Simulation summary

When the band of the bend of OH bonded to Si and Zn (one mode per cell) at the reacting site before the step Zn-O-H* + Hf(NMe2)4 → Zn-O-Hf(NMe2)3* + HNMe2 (earlier: ZnMe2 binds at O-H and loses Me as CH4, then H2O replaces the grafted group's Me with OH, releasing CH4) on hydroxylated (101) face of α-cristobalite SiO2 with 4.9 OH nm⁻² present as single silanols (1.6 nm² cell) is calculated with DFT-PBEsol (remark: such values missed their lab check in r2SCAN+rVV10), the harmonic wavenumber is 995 cm-1.